[DFT (r2SCAN)] Ge dangling bond (backed by two O and one Ge) with added NH2 near the interface of GeO2 on Ge(001) (model 2), 1.2 Å deep in a-GeO2, measured from interface 1 (remark: one site in one model; its depth differs with its charge; this method missed its lab check): d(N-H), q = 0 = 1.017 Å, ν̃_harm(N-H), charge state 0 = 3485 1/cm, N-H stretch wavenumber with anharmonic correction, charge 0 = 3335 1/cm, harmonic N-D stretch wavenumber at charge state 0 = 2547 1/cm, N-D stretch frequency including anharmonicity, defect charge 0 = 2466 1/cm
[DFT (r2SCAN)] an As dangling bond (backed by one Al, one Ga and one In) with added NH2 near the interface of Al2O3 on As-terminated In0.5Ga0.5As(001), 0.8 Å into the In0.5Ga0.5As from interface 2, the lower As-terminated (001) face of In0.5Ga0.5As against Al2O3 (remark: one site in one model; the passivant also bonds to other atoms; this method missed its lab check): d(N-H), q = 0 = 1.023 Å, ν̃_harm(N-H), charge state 0 = 3352 1/cm, N-H stretch wavenumber with anharmonic correction, charge 0 = 3160 1/cm, harmonic N-D stretch wavenumber at charge state 0 = 2449 1/cm, N-D stretch frequency including anharmonicity, defect charge 0 = 2347 1/cm